Simulation summary

Crystal & Symmetry & System & Method & Remark & Result \\
\hline
Co & Fm-3m & O-O pair (interstitial O), 108-site supercell & PBEsol on rescaled r2SCAN geometries & not checked against measurements & binding energy (of the most stable configuration found, positive if they attract) 0.161 eV \\
single Ru adatom on free-standing monolayer h-BN with one B monovacancy under 6% biaxial tensile strain & - & - & RPBE on r2SCAN+rVV10 geometries & the same calculation in r2SCAN+rVV10 missed its lab check & binding energy (at its deepest site, against the free atom, positive if bound) 8.33 eV; energy relative to the free atom (at the transition state for passing through) -7.54 eV; energy relative to an adatom on the pristine sheet (at its deepest site) -7.40 eV; energy relative to an adatom on the pristine sheet (at the transition state for passing through) -6.61 eV \\
isolated Ni atom on defective free-standing ML 1H-WS2 (one V_S, upper S sublayer) & - & - & RPBE on r2SCAN+rVV10 geometries & the same calculation in r2SCAN+rVV10 missed its lab check & binding energy (at its deepest site, against the free atom, positive if bound) 3.58 eV; energy relative to the free atom (at the transition state for passing through) 1.52 eV; energy relative to an adatom on the pristine sheet (at its deepest site) -1.21 eV; energy relative to an adatom on the pristine sheet (at the transition state for passing through) 3.89 eV \\
one Fe atom on free-standing monolayer 1H-WSe2 with one W vacancy & - & - & rev-vdW-DF2 on r2SCAN+rVV10 geometries & the same calculation in r2SCAN+rVV10 missed its lab check & binding energy (at its deepest site, against the free atom, positive if bound) 7.56 eV; energy relative to an adatom on the pristine sheet (at its deepest site) -6.03 eV \\